DFT results

At the r²SCAN+rVV10 level, Cu₂MnHfS₄ [No. 7] shows a largest atomic magnetic moment of 4.00 μ_B, a spontaneous magnetization of 0.00 T and a min(E_non-FM) − EFM of -80 meV per magnetic atom.

At the DFT (r2SCAN) level, ScPdB [Cmcm] shows a formation enthalpy of -0.8 eV atom⁻¹.

At the DFT (r2SCAN) level, Hf2SiN4 [Fd-3m] shows a net magnetization of 0.0 Bohr magnetons per atom.

According to DFT (r2SCAN), Na₉Ni₇Al₁₂O₃₆ [No. 38] (remark: the magnetic order is undecided) has a net magnetization of 0.0 Bohr magnetons per atom.

According to r²SCAN+rVV10, Pb₂ZrO₅ [No. 14] has a calculated Eg (direct) of 0.74 eV.

At the r²SCAN+U level, AgTiF₆ [No. 5] shows a calculated density of 3.17 g/cm³ and a formation energy with respect to competing phases of 95 meV/atom.

According to r²SCAN+U, nickel metaborate [No. 15] has a calculated density of 4.16 g/cm³ and a formation energy with respect to competing phases of 109 meV/atom.

At the hybrid DFT (HSE06) level, CaCd₇Al₄As₄S₈ [No. 160] shows a Heyd–Scuseria–Ernzerhof (HSE06) bulk modulus B of 62 GPa, an elastic shear modulus μ at the HSE06 level of 22 GPa and an E (HSE06) of 58 GPa.

According to DFT (r2SCAN), Mg₆ReO₈ [No. 225] has a shear modulus of 101 GPa and a modulus of elasticity of 245 GPa.

At the r²SCAN+U level, Li9Al13Cr6O30 [P-1] shows a calculated density of 3.88 g/cm³, a formation energy with respect to competing phases of 109 meV/atom and a density of states at the Fermi energy of 0.07 per eV per atom.

According to r²SCAN+U, CuWO4 [C2/c] has a shear modulus of 7 GPa and a modulus of elasticity of 13 GPa.

At the r²SCAN+DMFT at 600 K with a fixed double counting level, ZrTiMnFe₃ [No. 160] (double counting: fixed, bands: r2scan, kelvin: 600) shows a magnetic-ion contribution to the states at the poorer edge of the DMFT gap (0 if there is no gap or a wide band sets it) of 0.00 %.

At the DFT (r2SCAN) level, cryolite-type Na₃CuF₆ shows a K0 of 55 GPa.

According to r²SCAN+rVV10, WMo₂O₇ [No. 127] (remark: the magnetic order is undecided) has a net magnetization of 0.1 Bohr magnetons per atom.

According to DFT (r2SCAN), the (210) facet of Nb₃MoMn₈Sn₄ [No. 221] has an E_surf of 1.4 J/m2.

According to PET-OMat, harmonic, on a structure that the potential relaxed and DFT didn't, Ca₃Sb [No. 129] has a frequency of the softest zone-centre optic mode with a machine-learning interatomic potential (negative when imaginary) of 6 cm-1, a MLIP highest zone-center phonon frequency without the non-analytical correction of 222 cm-1, a lowest cell-doubling zone-boundary phonon frequency (MLIP, imaginary modes shown as negative) of -60 cm-1, a largest imaginary phonon frequency from a machine-learning potential (given as negative, 0 if none) of -60 cm-1 and a maximum phonon frequency (machine-learning potential) of 239 cm-1.